rock salt Al0.75Sc0.25N with Zn on 4.17% of the cation sites and Hf on 4.17% of the cation sites, stress-free, one quasi-random Al32Sc12Hf2Zn2N48 cell
functional: r²SCAN+rVV10
remark: this method missed its lab check
total energy difference with respect to the wurtzite phase: 147.3 meV per formula unit